DFT results

MgZrZn2 (space group P4/mmm)
functional: r2SCAN
calculated band gap: 0.00 eV

Cu2LuLaO2Se2 (space group P4mm, #99), under biaxial strain of +2% in the (100) plane
functional: r²SCANh
calculated band gap: 1.95 eV

TiSn2Se4S2 (space group C2/m, #12)
functional: r²SCAN+D3(BJ)
ΔE_f: -0.74 eV atom⁻¹

AgTlTe (space group Cmcm)
functional: PET-OMat-S (machine-learned potential)
remark: doubtful: it relaxed to a cell whose proportions differ from the given one's by over 8%
total energy with respect to the Pnma structure: 13.83 meV per atom

FeGeF6 (space group R-3, #148)
functional: PBEsol
net magnetic moment μ: 0.50 Bohr magnetons per atom

PdNiVTi5 (space group Pmm2, #25), under biaxial strain of +3% in the (100) plane
functional: rVV10
calculated band gap: 0.00 eV

Bi6Ca4O13 (space group Amm2, #38)
functional: r2SCAN
remark: without LO-TO splitting
ω_max(Γ): 670 cm-1

ZnPt4Ge2 (space group P4/mmm, #123)
functional: PET-OMat-S (machine-learned potential)
VRH shear modulus G: 45.45 GPa
polycrystalline Young's modulus (Hill): 124.7 GPa
second-order elastic constant C11: 229.3 GPa
second-order elastic constant C12: 153.3 GPa
second-order elastic constant C13: 121.7 GPa
second-order elastic constant C33: 212.8 GPa